DFT results

At the HSE level, zircon-type NbBO₄ shows a calculated least direct gap of 4.33 eV, a calculated band gap with spin-orbit coupling of 4.30 eV, a density of 5.29 g/cm³ and an energy above competing phases of -27 meV/atom. Measurements on it find a density of 5.27 g/cm³ (zircon type, X-ray density). At the HSE level, Be₃As₂ [No. 122] shows a calculated least direct gap of 1.10 eV, a calculated band gap with spin-orbit coupling of 1.01 eV, a density of 4.01 g/cm³ and an energy above competing phases of 25 meV/atom. According to HSE, Ba₅Ru₂O₉I₂ [No. 166] has a calculated least direct gap of 2.25 eV. According to HSE, Cu₂InBS₄ [No. 82] has a calculated least direct gap of 2.48 eV and a calculated band gap with spin-orbit coupling of 2.48 eV. At the HSE level, ordered ZnIn₀.₅Ga₀.₅AlSnN₄ [No. 7] shows a calculated least direct gap of 2.14 eV. According to HSE, Zr₃Pd₃Sb₄ [No. 220] has a calculated least direct gap of 1.12 eV. According to HSE, CrV₃O₉ [No. 15] has a calculated least direct gap of 3.24 eV. At the HSE level, Rb₂Mg₁₇Te₁₈ [No. 115] shows a calculated least direct gap of 2.65 eV. At the HSE level, Sr₄LaAsSe₄ [No. 139] shows a calculated least direct gap of 0.76 eV and a calculated band gap with spin-orbit coupling of 0.62 eV. At the HSE level, LiInZr₂S₆ [No. 141] shows a calculated least direct gap of 2.08 eV. At the HSE level, Th(CN₂)₂ [No. 148] shows a calculated least direct gap of 4.59 eV. According to HSE, NaSrSmO₃ [No. 44] (remark: 4f levels left out) has a calculated least direct gap of 5.01 eV and a calculated band gap with spin-orbit coupling of 4.99 eV. At the r2SCAN+rVV10 level, CdS [P63/mmc] shows a calculated least direct gap of 0.49 eV. In the lab, CdS (hexagonal, P63mc) shows a band gap of 2.42 eV. According to HSE, CaScAl₃O₇ [No. 4] has a calculated least direct gap of 6.05 eV, a density of 3.16 g/cm³ and an energy above competing phases of 85 meV/atom. At the HSE level, KCuP₂S₆ [No. 140] shows a calculated least direct gap of 2.30 eV. According to HSE, CsTlMgSnO₄ [No. 146] has a calculated least direct gap of 4.47 eV and an energy above competing phases of 70 meV/atom. According to HSE, Hg₂(HF)(OH)₂F₂ [No. 4] has a calculated least direct gap of 3.02 eV and a calculated band gap with spin-orbit coupling of 2.95 eV. According to HSE, ZrCl₄ [No. 13] has a calculated least direct gap of 4.81 eV. According to HSE, CrAsO₄ [No. 62] has a calculated least direct gap of 4.32 eV, a density of 4.69 g/cm³ and an energy above competing phases of 16 meV/atom. At the HSE level, MgF₂ [No. 10] shows a calculated least direct gap of 9.20 eV. In experiments on MgF2 (P42/mnm), the band gap is 12.2 eV. At the HSE level, MgIn₂Te₄ [No. 112] shows a calculated least direct gap of 1.62 eV. At the HSE level, Bi₂TeO₆ [No. 19] shows a calculated least direct gap of 3.95 eV and a calculated band gap with spin-orbit coupling of 3.18 eV. At the HSE level, ordered Mg₀.₅Zn₀.₅Te₀.₅Se₀.₅ [No. 160] shows a calculated least direct gap of 2.10 eV, a calculated band gap with spin-orbit coupling of 1.79 eV, a density of 4.43 g/cm³ and an energy above competing phases of 12 meV/atom. According to HSE06+D3, W₄Sb₃As₃Se₈ [No. 143] (without spin polarization) has a calculated least direct gap of 1.18 eV and a density of 7.80 g/cm³.